Calculated properties

r²SCAN+rVV10 predicts that Sc-doped tetragonal (P42/nmc) ZrO2 with Sc on 6.25% of cation sites and compensating vacancies on 1.56% of O sites (epitaxially strained to the (111) plane of the polar phase at +2% biaxial strain, in its own lowest-energy orientation, single Zr30Sc2O63 SQS) (remark: the tetragonal cell is distorted, and is tetragonal only on average) has an average Born effective charge of Sc of 3.90 e, an average Born effective charge of Zr of 5.35 e and an average Born effective charge of O of -2.67 e.